DFT results

Formula, Symmetry, Case, Theory, Result
intermetallic ZrAg5, "Cmmm, No. 65", at the lattice parameters of ZrPd5, r²SCAN, mean nearest-neighbour distance 2.782 Å; mean Ag-site bond distance (CN = 12) 2.809 Å
BaBi2Se4, R-3m, on the lattice of BaBi2S4, r2SCAN+rVV10, mean nearest-neighbour distance 2.931 Å; mean first-shell distance ⟨R⟩ for the Se site 2.999 Å
AlGa5N2P4, "P3m1, No. 156", at the lattice parameters of Ga5AlN2As4, r²SCAN, mean nearest-neighbour distance 2.216 Å; mean P-site bond distance (CN = 4) 2.370 Å
LHO (La2Hf2O7), "C2/m, No. 12", at the lattice parameters of La2Ti2O7, r²SCAN, mean nearest-neighbour distance 2.004 Å; mean Hf-site bond distance (CN = 4) 1.944 Å
monoclinic nickel diphosphide, "C2/c, No. 15", "ε_biax = +3% in the (010) plane, all other strains zero", r²SCAN, mean nearest-neighbour distance 2.217 Å; distance from phosphorus to the closest atom in its first coordination shell 2.217 Å; maximum distance from P to its first-shell neighbors 2.260 Å
intermetallic CuAl, "Cmme, No. 67", at the lattice parameters of AgAl, r²SCAN, mean nearest-neighbour distance 2.709 Å; mean Cu-site bond distance (CN = 12) 2.851 Å
Ti3STe5, "P3m1, No. 156", at the lattice parameters of Zr3STe5, rVV10, mean nearest-neighbour distance 2.773 Å; mean first-shell distance ⟨R⟩ for the Ti site 2.771 Å
intermetallic TiTa2Mo, "Fm-3m, No. 225", at the lattice parameters of TiV2Mo, r²SCAN, mean nearest-neighbour distance 2.667 Å; mean Ta-site bond distance (CN = 8) 2.667 Å
tetradymite (Bi2Te2S), R-3m, +3.6% shear strain between [11-20] and [0001], r2SCAN+rVV10, mean nearest-neighbour distance 3.005 Å; distance from tellurium to the closest atom in its first coordination shell 3.025 Å; maximum distance from Te to its first-shell neighbors 3.035 Å
WCs2O2S2, "C2/c, No. 15", "ε_biax = -2.25% in the (001) plane, all other strains zero", r²SCAN, mean nearest-neighbour distance 2.253 Å; distance from tungsten to the closest atom in its first coordination shell 1.758 Å; maximum distance from W to its first-shell neighbors 1.758 Å
lutetium tin selenide (Lu2SnSe), "R-3m, No. 166", at the lattice parameters of La2SnSe, PBEsol, mean nearest-neighbour distance 3.113 Å; mean Lu-site bond distance (CN = 6) 3.133 Å
intermetallic WMoRu3Ag3, "Amm2, No. 38", at the lattice parameters of WMoRu3Ir3, r²SCAN, mean nearest-neighbour distance 2.605 Å; mean Ag-site bond distance (CN = 12) 2.729 Å